At the rev-vdW-DF2 level, *SiCl2F → *SiCl2 + *F on the Co/Si-terminated CoSi2(110) facet shows a dTS(F-Si), breaking bond of 2.36 Å, a magnitude of the imaginary frequency at the transition state in the rigid-slab approximation of 93 cm⁻¹, a net atomic Bader charges summed over the adsorbate in the transition state of -0.59 e and a ZPE difference between transition state and initial state of -0.02 eV.
At the rev-vdW-DF2 level, the elementary step SiFI2* + * → SiI2* + F* on Mo5Si3(110) with Si termination shows a dTS(F-Si), breaking bond of 1.91 Å, a magnitude of the imaginary frequency at the transition state in the rigid-slab approximation of 36 cm⁻¹, a net atomic Bader charges summed over the adsorbate in the transition state of -0.61 e and a ZPE difference between transition state and initial state of -0.01 eV.